InGaZnO₄ in the amorphous phase, In atom (with a share of the trapped electrons; neighbours O at 2.07, 2.19, 2.33 and 2.43 Å; nearest metal In at 2.92 Å; 2.65 Å from the defect) at interstitial H (charge -1; as a hydroxyl; nearest metals Zn at 2.4 Å, Ga at 2.6 Å, In at 2.6 Å, In at 2.9 Å and Zn at 3.2 Å) / r2SCAN meta-GGA (remark: not checked against measurements; a learned potential made the glass; it may ionize in a larger cell; metals trap two of the electrons, and in HSE06 such forms are almost never as stable as charge +1; includes a lasting rearrangement of the glass; without the cell's charged background, about 0.2 eV higher per unit of positive charge; with the core hole its sign may differ) / initial-state indium 1s core-electron binding energy minus its mean value in the film without defects: 0.26 eV / initial-state In 1s core-level binding energy shift relative to the same atom in the defect-free structure: 0.33 eV
a-SiO₂ with an OH site density of 4.1 sites/nm², reaction [C5H15N2Si]* + Ru(tmm)(CO)3 → [C5H15N2Si]Ru(tmm)(CO)2* + CO (Ru(tmm)(CO)3 = tricarbonyl(trimethylenemethane)ruthenium) at a full inhibitor layer of tris(dimethylamino)(methyl)silane (bound by SiMe(NMe2)3 + H* → SiC5H15N2* + C2H7N; 1.4 per nm²), 1.45 nm² supercell / r²SCAN+rVV10 (remark: not checked against measurements; an unconfirmed saddle; one patch of a glass that a learned potential made; the slab has a lower form) / E_TS relative to the separated reactants: 1.37 eV / activation energy E_a referenced to the adsorbed state: 2.01 eV